First-principles data

Task: estimate the RPBE on r2SCAN+rVV10 geometries result for an orthorhombic (Pca2_1) Hf0.5Zr0.5O2(001) ferroelectric capacitor with W(110) electrodes at zero bias (8 cation monolayers, chemically ordered alloy, epitaxially strained bcc W, ideal abrupt monodomain, nonpolar reference cubic fluorite, Mo substituted for the electrode metal in the plane next to the film at the top interface, P pointing toward the bottom, away from the top interface) (remark: not checked against measurements).
Answer: change of the top interface's conduction-band barrier relative to the unmodified interface 0.07 eV

Task: estimate the PBEsol on r2SCAN+rVV10 geometries result for an orthorhombic (Pca2_1) Hf0.5Zr0.5O2(001) ferroelectric capacitor with Mo(110) electrodes at zero bias (8 cation monolayers, chemically ordered alloy, epitaxially strained bcc Mo, ideal abrupt monodomain, nonpolar reference cubic fluorite, Al substituted for the electrode metal in the plane next to the film at the top interface, P pointing toward the bottom, away from the top interface) (remark: not checked against measurements; an electrode reconstructed).
Answer: change of the top interface's conduction-band barrier relative to the unmodified interface -0.30 eV